First-principles data

hexagonal HfCo6Si4 (P-6m2)
functional: DFT (r2SCAN)
formation energy: -0.50 eV/atom

tetragonal VMn5Al4 (P4/mmm)
functional: DFT (r2SCAN)
mean interband ε2 from 800 to 2500 nm: 24

tetragonal Yb5Ag3 (I4/mcm)
functional: DFT (r2SCAN)
states at the Fermi level per eV per atom of its element (Yb 5d): 0.66
states at the Fermi level per eV per atom of its element (Yb 4f): 0.65
states at the Fermi level per eV per atom of its element (Ag 4d): 0.040

hexagonal Na6CoSe4 (P6_3mc)
functional: DFT (r2SCAN)
distance to the next valence band of its spin: 0.00 eV

monoclinic La4BiSbS2 (P2/m)
functional: r2SCAN+rVV10
electrons per atom (filled shells, La 5d): 2.0
electrons per atom (filled shells, La 4f): 0.2
band centre from the Fermi level (filled shells, La 4f): -2.00 eV
electrons per atom (filled shells, Bi 6s): 1.5
band centre from the Fermi level (filled shells, Bi 6s): -10.68 eV
electrons per atom (filled shells, Bi 6p): 3.6

tetragonal V2NiB2 (P4/mbm)
functional: DFT (r2SCAN)
electrons per atom (filled shells, V 3d): 3.9
band centre from the Fermi level (filled shells, V 3d): -2.46 eV
electrons per atom (filled shells, Ni 3d): 8.7
band centre from the Fermi level (filled shells, Ni 3d): -2.66 eV
electrons per atom (filled shells, B 2p): 2.7
band centre from the Fermi level (filled shells, B 2p): -4.20 eV

Ba2Pd3PtSb4 (P-4m2), 121Sb Mössbauer spectrum
functional: DFT (r2SCAN)
mean isomer shift against InSb: 0.12 mm/s

monoclinic Ba2AgZn3 (Cm)
functional: DFT (r2SCAN)
electrons per atom (filled shells, Ba 5p): 6.0
band centre from the Fermi level (filled shells, Ba 5p): -14.01 eV
electrons per atom (filled shells, Ag 4d): 9.9
band centre from the Fermi level (filled shells, Ag 4d): -4.92 eV
electrons per atom (filled shells, Zn 3d): 10
band centre from the Fermi level (filled shells, Zn 3d): -7.28 eV